Q: What does CHGNet 0.3.0 (machine-learned potential) give for Sr3TiAl2O9 in P-3m1 (uniaxial strain ε = +2% along [0001])?
A: The E(ε) − E(0) is 2.634 meV atom⁻¹ and the uniaxial stress (tension positive) is 3.757 GPa.

Task: estimate the r²SCAN result for Ir6NiRu in Cmmm (+2.4% biaxial strain in the (001) plane, other dimensions held).
Answer: E(ε) − E(0) 38.72 meV atom⁻¹ and ⟨σ∥⟩ (tension positive) 17.75 GPa

Q: What does GGA-PBEsol give for In2Ge2O7 in Fd-3m (biaxially strained by +1.5% in the (111) plane)?
A: The E(ε) − E(0) is 3.900 meV atom⁻¹ and the ⟨σ∥⟩ (tension positive) is 4.121 GPa.

Task: estimate the PET-OMat-S (machine-learned potential) result for In5GaAlP7 in R3m (+2.4% biaxial strain in the (0001) plane, other dimensions held).
Answer: E(ε) − E(0) 12.85 meV atom⁻¹ and ⟨σ∥⟩ (tension positive) 3.290 GPa

Task: estimate the MACE-MPA-0 (machine-learned potential) result for In2HfBr2I4 in C2/m (biaxially strained by +3% in the (100) plane) (remark: doubtful: it relaxed to a cell whose proportions differ from the given one's by over 8%).
Answer: E(ε) − E(0) 2.714 meV atom⁻¹ and ⟨σ∥⟩ (tension positive) 0.254 GPa

Task: estimate the EAM (force field) result for TiWPt2Al4 in Pmm2 (-3% biaxial strain in the (001) plane) (remark: doubtful: it relaxed to a cell whose proportions differ from the given one's by over 8%).
Answer: E(ε) − E(0) 11.80 meV atom⁻¹ and ⟨σ∥⟩ (tension positive) -3.886 GPa

Task: estimate the r²SCAN result for alpha-Y2Si2O7 (uniaxial strain ε = -0.5% along [001]).
Answer: E(ε) − E(0) 0.155 meV atom⁻¹ and uniaxial stress (tension positive) -0.835 GPa

Q: What does SevenNet-0 (machine-learned potential) give for Zr5Te4 in I4/m (biaxially strained by -0.8% in the (001) plane)?
A: The E(ε) − E(0) is 0.767 meV atom⁻¹ and the ⟨σ∥⟩ (tension positive) is -0.651 GPa.

Q: What does r²SCAN give for Cs2InBiI6 in Fm-3m (biaxially strained by +3% in the (111) plane)?
A: The E(ε) − E(0) is 4.170 meV atom⁻¹ and the ⟨σ∥⟩ (tension positive) is 0.444 GPa.

Q: What does MACE-MPA-0 (machine-learned potential) give for Heusler Co2MnGa in Fm-3m (-2.4% uniaxial strain along [110], other dimensions held)?
A: The E(ε) − E(0) is 7.452 meV atom⁻¹ and the uniaxial stress (tension positive) is -8.621 GPa.

Task: estimate the rVV10 result for C8H10N2O6 in P1 (uniaxial strain ε = +2.4% along [100]).
Answer: E(ε) − E(0) 0.159 meV atom⁻¹ and uniaxial stress (tension positive) 0.379 GPa

Task: estimate the PET-OMat-S (machine-learned potential) result for B5AlP5As in P3m1 (+3% [11-20] uniaxial strain, lateral dimensions fixed).
Answer: E(ε) − E(0) 9.395 meV atom⁻¹ and uniaxial stress (tension positive) 7.350 GPa